## Ti₃Zn₂Sn (No. 123), on the lattice of Ti3Zn2Ga
HSEsol results
remark: without LO-TO splitting
ω_max(Γ): 276 cm⁻¹

## In₂Al₂SbAs₃ (No. 115), +1.5% uniaxial strain along [001], other dimensions held
DFT (LDA) results
remark: without LO-TO splitting
ω_max(Γ): 353 cm⁻¹

## InGaAl₂N₄ (No. 82), -1.5% biaxial strain in the (001) plane
CHGNet 0.3.0 (machine-learned potential) results
remark: without LO-TO splitting
ω_max(Γ): 618 cm⁻¹

## eta-AuSn4 (Ccce), +0.8% uniaxial strain along [100]
DFT-PBEsol results
remark: without LO-TO splitting
ω_max(Γ): 140 cm⁻¹

## GaO (I4/mmm)
DFT-PBEsol results
remark: without LO-TO splitting
ω_max(Γ): 573 cm⁻¹

## Mg3CuS3Se (Cm)
DFT-r2SCAN results
remark: without LO-TO splitting
ω_max(Γ): 364 cm⁻¹

## NaMoCl₆ (No. 148), +3% uniaxial strain along [0001], other dimensions held
DFT-PBEsol results
remark: without LO-TO splitting
ω_max(Γ): 358 cm⁻¹

## Hf₂SnGeO₈ (No. 65)
PET-MAD-S 1.6 (machine-learned potential) results
remark: without LO-TO splitting
ω_max(Γ): 802 cm⁻¹

## PtTe5 (Cmmm), at 4.5 GPa
rVV10 results
remark: without LO-TO splitting
ω_max(Γ): 153 cm⁻¹

## Al₅AsSb₄ (No. 82), at 1 GPa
DFT-r2SCAN results
remark: without LO-TO splitting
ω_max(Γ): 337 cm⁻¹

## Cs₂RbTlCl₄ (No. 139), +2% uniaxial strain along [001], other dimensions held
PBEsol+D3(BJ) results
remark: without LO-TO splitting
ω_max(Γ): 151 cm⁻¹

## YAlO3 (Imma)
r²SCAN+D3(BJ)-ATM results
remark: without LO-TO splitting
ω_max(Γ): 785 cm⁻¹